Simulation summary

Q: What does optB88-vdW give for a freestanding sheet of Hf1 Se3 Sn1 (P21/m, No. 11) (2-layer-thick film)?
A: The electron affinity is 4.93 eV.

Task: estimate the r2SCAN+rVV10 result for H1 Na2 P1 Zn1(100) surface (P21/m, No. 11) (17.9 Å thick layer).
Answer: electron affinity 0.92 eV

Task: estimate the LDA result for K2 S3(100) surface (Cmc21, No. 36) (14.3 Å thick layer).
Answer: electron affinity 3.54 eV

Q: What does optB86b-vdW give for Ge1 Hf1 O8 Sn2(100) surface (Cmmm, No. 65) (9.9 Å thick layer)?
A: The electron affinity is 5.90 eV.

Q: What does PBEsol give for Ba3 Ge2 Mg1(010) surface (Ibam, No. 72) (7.7 Å thick layer)?
A: The electron affinity is 0.60 eV.

Q: What does r2SCAN give for Co1 La2 O6 Pt1(010) surface (P21/c, No. 14) (8.7 Å thick layer)?
A: The electron affinity is 4.52 eV.

Q: What does N12-SX give for Cl3 Fr1 Tl2(100) surface (I4/mmm, No. 139) (4.7 Å thick layer)?
A: The electron affinity is 1.37 eV.

Q: What does optB88-vdW give for Se1 Zn1(11-20) surface (R3m, No. 160) (6.0 Å thick layer)?
A: The electron affinity is 3.51 eV.
As measured, Se1 Zn1 (F-43m) has an electron affinity of 4.09 eV (300 K).

Task: estimate the BEEF-vdW result for Al4 N1 P3(11-20) surface (R3m, No. 160) (9.2 Å thick layer).
Answer: electron affinity 4.51 eV

Task: estimate the r2SCAN result for the (001) surface of In2HfCl2Br4 (C2/m) (11.9 Å film).
Answer: electron affinity 3.60 eV

Task: estimate the rev-vdW-DF2 result for a sheet of MgGeO3 (P21/m) (1 layer).
Answer: electron affinity 4.53 eV

Q: What does PBEsol give for Cl6 Li1 Rb1 Te1(11-20) surface (P312, No. 149) (6.6 Å thick layer)?
A: The electron affinity is 5.05 eV.

Task: estimate the LDA result for a (100)-cut slab of Ga1 In1 N3 Y1 (thickness ≈ 11 Å, indices referred to the ordered cell).
Answer: electron affinity 4.80 eV

Q: What does r2SCAN give for the (100) surface of AgTaO3 (P4/mbm) (8.3 Å film)?
A: The electron affinity is 3.97 eV.

Q: What does r2SCAN+D3(BJ) give for Cd1 Mg1 Se3 Zn1(10-10) surface (P63mc, No. 186) (10.8 Å thick layer)?
A: The electron affinity is 3.85 eV.

Task: estimate the HSE06+D3(BJ) result for a freestanding sheet of ordered WS1.5Te0.5 (C2/m, No. 12) (2-layer-thick film).
Answer: electron affinity 3.20 eV

Q: What does PBEsol give for Be1 Cd2 S4 Zn1(11-20) surface (R3m, No. 160) (7.7 Å thick layer)?
A: The electron affinity is 3.98 eV.

Q: What does r2SCAN+D4 give for Ga substituting for In (site 1 of 4) in a sheet of In4Se3S (6.25% Ga)?
A: The electron affinity is 4.24 eV.

Q: What does r2SCAN+D3(BJ) give for the (001) surface of SrSnF6 (Fm-3m) (17.5 Å film)?
A: The electron affinity is 3.44 eV.

Q: What does r2SCAN give for Au1 Cd1 Rb1 S2(001) surface (Pcca, No. 54) (10.4 Å thick layer)?
A: The electron affinity is 2.88 eV.

Task: estimate the PBEsol result for Al replacing Si (AlSi) in a sheet of P1 Si1 (1 of 32 replaced) (remark: doubtful).
Answer: electron affinity 5.75 eV

Q: What does PBEsol give for the (100) surface of Cs5HBr4 (I4/mmm) (10.1 Å film)?
A: The electron affinity is 1.32 eV.

Task: estimate the PBEsol result for a (110)-cut slab of Ga2 N1 P1 (thickness ≈ 9 Å, indices referred to the ordered cell).
Answer: electron affinity 4.01 eV

Q: What does r2SCAN give for I1 K1 O6 Pt1(11-20) surface (P312, No. 149) (10.4 Å thick layer)?
A: The electron affinity is 5.40 eV.